Simulation summary

Q: What does HSE06+D3 give for C2N2 (space group Pbca, no. 61)?
A: The mean atomic volume is 17 Å^3/atom.

Task: estimate the HSE06 result for TiMn2O6 (space group P-31m, no. 162) (remark: not the ground state).
Answer: mean atomic volume 9 Å^3/atom

Task: estimate the r2SCAN result for ordered Si0.5Sn0.5 (space group P-6m2, no. 187).
Answer: mean atomic volume 27 Å^3/atom

Q: What does LDA give for Cu3AgCl4 (space group I-42m, no. 121) (+0.8% biaxial strain in the (001) plane)?
A: The mean atomic volume is 19 Å^3/atom.

Q: What does PET-OMAD-S (machine-learned potential) give for BaMg4Ga2Si (space group P4/mmm, no. 123)?
A: The mean atomic volume is 24 Å^3/atom.

Q: What does r2SCAN0 give for CsNa2P (space group Pmmn, no. 59)?
A: The mean atomic volume is 32 Å^3/atom.

Task: estimate the OFR2 result for ScMo5 (space group C2/m, no. 12).
Answer: mean atomic volume 16 Å^3/atom

Q: What does TM give for ScAgZnAl (space group F-43m, no. 216)?
A: The mean atomic volume is 17 Å^3/atom.